Task: estimate the hybrid DFT (HSE06) result for MgAl2GeN4 (Pmn21).
Answer: formation enthalpy -1.06 eV per atom

Q: What does DFT (r2SCAN) give for SrCN2 (Pnnm)?
A: The formation enthalpy is -0.98 eV per atom.
In the lab, SrCN2 (phase not stated) shows a formation enthalpy of -72.5 kcal/mol (298 K).